Simulation summary

r2SCAN+rVV10 run on imidazole adsorbed on Si(100)-(2×1), with one H on each dimer atom, coverage 0.85 per nm², intact finished: net Bader charge on the adsorbate = 0.00 e, vacuum level shift on adsorption = -0.01 eV
rev-vdW-DF2 run on CCHC adsorbed on the Si-terminated TiSi(210) surface (b < c < a) finished: net Bader charge on the adsorbate = -2.22 e, work function change on adsorption (one adsorbate per 0.97 nm²) = -0.04 eV, highest harmonic wavenumber of the adsorbate = 2996 cm-1
rev-vdW-DF2 run on NH3 on the (10-15) surface of ruthenium precovered with 8.9 oxygen atoms per nm², 1.35 nm² cell (remark: the layer rearranges into a higher form than its reference, and a lower one may exist; the search may have missed a lower arrangement of the layer) finished: net Bader charge on the adsorbate = 0.23 e, work function change on adsorption = -0.23 eV, highest harmonic wavenumber of the adsorbate = 3358 cm-1
r2SCAN+rVV10 run on NMe3 adsorbed on bare TiN(100), coverage 0.86 per nm², intact finished: net Bader charge on the adsorbate = -0.02 e, work function change on adsorption = -0.57 eV